hexagonal MoP [P$\bar{6}$m2], iron diffusing by the vacancy mechanism, P-substitutional, in a pair with V_P, rich limits at Δμ$_i$ = 0 or zero vacancy formation energy, whichever is reached first, without other compounds
functional: r2SCAN
remark: this method missed its lab check; an upper bound; diffusion in real samples may be far faster
diffusion activation energy at the equilibrium vacancy concentration under Mo-rich conditions: 3.65 eV
diffusion activation energy at the equilibrium vacancy concentration under P-rich conditions: 5.06 eV